DFT results

formula; space group; case; functional; result
Sr3Nb2O8; R-3; -; r2SCAN+rVV10; "shear modulus 34 GPa; elastic modulus 91 GPa"
Sr2Pd3Bi5; Ibam; -; r2SCAN+rVV10, with independent particles; "imaginary part of the film's refractive index at 193 nm 1.91; film n at 193 nm 1.21"
orthorhombic ZrNb2C2; Immm; -; r2SCAN; total magnetic moment per atom 0.00 μB/atom
tetragonal PrCu2Sn2; P4/nmm; -; r2SCAN, from the optical spectrum; plasma frequency of the conduction electrons 4.59 eV
monoclinic Ac3SnSe2; C2/c; -; r2SCAN+rVV10; formation energy per atom -1.79 eV/atom
hexagonal CuSb; P6_3/mmc; -; r2SCAN; calculated energy band gap 0.00 eV
KInSe2; I-42d; -; r2SCAN+rVV10; formation energy per atom -1.06 eV/atom
monoclinic MnTiO4; P2_1/c; -; r2SCAN+U; atomic volume 9.9 Å³/atom
rhombohedral Sb3AsTe6; R3m; -; r2SCAN+D4; atomic volume 31.9 Å³/atom
BeCdGe2P4; I-4; -; r2SCAN+rVV10; "r2SCAN-BTE phonon thermal conductivity at 300 K, maximised over all directions 21.68 W/mK; relative increase in κph at T = 300 K with all elements monoisotopic (r²SCAN including dispersion forces) 8.44 %"
α-Zr2O(PO4)2; -; -; DD-r2SCANH with spin-orbit coupling; DD-r²SCANH direct–fundamental gap difference Eg,dir − Eg 0.19 eV
cubic Mo3Fe3C; Fd-3m; -; r2SCAN; total magnetic moment per atom 1.08 μB/atom
Bi2Si3O9; P63/m; -; strained cells' levels (r2SCAN, without spin-orbit coupling); hole deformation potential 2.8 eV
triclinic AgZn3GaS5; P1; -; r2SCAN; r2SCAN-BTE phonon thermal conductivity at 300 K, maximised over all directions 5.57 W/mK
VCoB3; Cmcm; (101) surface, no spin; r2SCAN; surface formation energy 2.65 J m⁻²
inverse perovskite Tm3InN; -; -; r2SCAN+rVV10, from the optical spectrum; plasma frequency of the conduction electrons 3.38 eV